DFT results

At the transition-state theory on r2SCAN+rVV10 level, the reaction EtI → I* + C2H5* (EtI = iodoethane) on bare TiN(100) slab (cell footprint 1.16 nm², gas pressure set to 10 Pa) (remark: this method missed its lab check on sticking probabilities; no saddle was found; the product can fall back, so it assumes a further step that takes 1 s) shows a log10(r_net / s⁻¹) per site at 150 °C, competing reactions neglected of 4.3, a log10(r_net / s⁻¹) per site at 250 °C, competing reactions neglected of 4.3, a log10(r_net / s⁻¹) per site at 350 °C, competing reactions neglected of 4.2 and a log10(r_net / s⁻¹) per site at 450 °C, competing reactions neglected of 2.9.

According to rev-vdW-DF2//r2SCAN+rVV10, the reaction MoO2(acac)2 → MoO2(acac)* + acac* (MoO2(acac)2 = bis(acetylacetonato)dioxomolybdenum) on clean Cu(111) surface (1.48 nm² of surface per supercell) (remark: r2SCAN+rVV10 missed its lab check on barriers; a higher saddle may lie on the way; crowded by its periodic images; the saddle may be that of another motion) has an activation barrier from the adsorbed state of 1.49 eV and a ΔETS (vs. separated reactants) of 0.12 eV.

According to rev-vdW-DF2//r2SCAN+rVV10, MoO2Cl2 adsorbed on Mo(110) + (2×1)-O(3-fold hollow) at θ = 1/2 (1.12 nm² of surface per supercell) (remark: not checked against measurements; a bond of the adsorbed molecule is much longer than in the gas) has a molecular adsorption energy, E(surface + molecule) − E(surface) − E(molecule) of -2.13 eV.

At the r2SCAN+rVV10 level, the reaction O-H* + Ru(tmm)(CO)3 → O-Ru(CO)3(tmm·H)* (Ru(tmm)(CO)3 = tricarbonyl(trimethylenemethane)ruthenium) at a full inhibitor layer of ethanol (bound by EtOH + OH* → C2H5O* + H2O; 3.4 per nm²), less one molecule per cell, on amorphous MoO₃ surface bearing 4.1 OH groups per square nanometer, a model of the native oxide on Mo metal (1.46 nm² of surface per supercell) (remark: not checked against measurements; one patch of a glass that a learned potential made) shows a ΔE_rxn (separated reactants → adsorbed products) of -1.23 eV.

According to transition-state theory on optB88-vdW//r2SCAN+rVV10, the reaction O-H* + Ru(EtCp)2 → O-Ru(EtCp)* + EtCpH (Ru(EtCp)2 = bis(ethylcyclopentadienyl)ruthenium) at a full inhibitor layer of acetylacetone (enol) (bound by Hacac → C5H7O2* + H*; 0.7 per nm²) on amorphous SiO2 with 4.1 OH per nm² (1.45 nm² cell, gas at 10 Pa) (remark: not checked against measurements; one patch of a glass that a learned potential made; the slab has a lower form; with estimated vibrations) has a log10(r_net / s⁻¹) per site at 250 °C, competing reactions neglected of -9.7 and a log10(r_net / s⁻¹) per site at 350 °C, competing reactions neglected of -8.0.

According to transition-state theory on rev-vdW-DF2//r2SCAN+rVV10, HfCl4 adsorbed on a full inhibitor layer of aniline (bound by aniline → C6H6N* + ½ H2; 2.7 per nm²), less one molecule per cell, on clean W(110) surface (cell footprint 1.48 nm², gas pressure set to 10 Pa) (remark: not checked against measurements; with estimated vibrations) has a log10 of the equilibrium fractional coverage by the intact molecule at 250 °C, ignoring reactions of 0.0.

According to r2SCAN+rVV10, the reaction O-H* + Hf(NMe2)4 → O-Hf(NMe2)3* + HNMe2 (Hf(NMe2)4 = tetrakis(dimethylamido)hafnium) at a full inhibitor layer of CF3C2H4SH (bound by CF3C2H4SH + OH* → C3H4SF3* + H2O; 3.3 per nm²) on amorphous HfO₂ with 6.7×10¹⁴ OH/cm² (1.19 nm² of surface per supercell) (remark: an unconfirmed saddle; one patch of a glass that a learned potential made) has a reacting H···N separation at the transition state of 1.02 Å, a reacting Hf···O separation at the transition state of 2.85 Å, a shortest of 3 reacting O–H distances in the TS geometry of 0.96 Å, a TS O–H distance (reacting, longest of 3) of 3.44 Å and a reacting Hf···N separation at the transition state of 2.36 Å.

According to transition-state theory on rev-vdW-DF2//r2SCAN+rVV10, bis(ethylcyclopentadienyl)ruthenium adsorbed on a full inhibitor layer of aniline (bound by aniline → C6H6N* + ½ H2; 4.0 per nm²), less one molecule per cell, on Ru(0001), with a quarter layer of O in hcp hollows (2×2) (1.76 nm² cell) (remark: not checked against measurements; with estimated vibrations) has a log10 of the molecular desorption rate constant in s⁻¹ at 150 °C of 11.8.

According to transition-state theory on HSE06-D3(BJ)//r2SCAN+rVV10, the reaction N-H* + MoCl5 → N-MoCl4* + HCl on silicon (100)-(2×1) surface in which every dimer carries one NH₂ group and one hydrogen atom (NH₂ always on the same side of the row) (cell footprint 1.18 nm², gas pressure set to 10 Pa) (remark: r2SCAN+rVV10 missed its lab check on sticking probabilities; a higher saddle may lie on the way; includes a rearrangement of the surface; the adsorbed molecule has a nearly broken bond; the saddle covers only part of the step; the saddle may be that of another motion) has an activation energy of the reaction from the adsorbed state, from the local Arrhenius slope at 250 °C of 1.58 eV and a base-10 logarithm of the unimolecular rate constant from the adsorbed state in s⁻¹ at 250 °C of -3.6.

At the HSE06-D3(BJ)//r2SCAN+rVV10 level, the reaction MoO2Cl2 → MoO2Cl* + Cl* on Ge(100)-(2×1), with one H on each dimer atom (1.28 nm² cell) (remark: not checked against measurements) shows a reaction energy with the products still adsorbed and the surface annealed, referenced to the separated reactants of -0.22 eV.

According to transition-state theory on rev-vdW-DF2//r2SCAN+rVV10, tricarbonyl(trimethylenemethane)ruthenium adsorbed on a full inhibitor layer of (dimethylamino)trimethylsilane (bound by SiMe3(NMe2) → SiC4H12N* + CH3*; 0.9 per nm²) on bare amorphous Al₂O₃ substrate (1.11 nm² of surface per supercell) (remark: not checked against measurements; one patch of a glass that a learned potential made; with estimated vibrations) has an Arrhenius desorption activation energy of the intact molecule at 250 °C of 0.68 eV, a log10 of the molecular desorption rate constant in s⁻¹ at 150 °C of 9.4, a log10 of the molecular desorption rate constant in s⁻¹ at 250 °C of 11.0 and a log10 of the molecular desorption rate constant in s⁻¹ at 350 °C of 12.0.

According to optB88-vdW//r2SCAN+rVV10, the reaction C5H7O2* + H2O → Hacac + OH* at a full inhibitor layer of acetylacetone (enol) (bound by Hacac → C5H7O2* + H*; 2.6 per nm²) on bare (001) face of TiSi₂ in the C54 structure (Strukturbericht notation) (1.57 nm² of surface per supercell) (remark: r2SCAN+rVV10 missed its lab check on layers' densities and losses; the slab has a lower form) has a ΔETS (vs. separated reactants) of 0.09 eV and a reaction energy between isolated reactants and isolated products of 1.56 eV.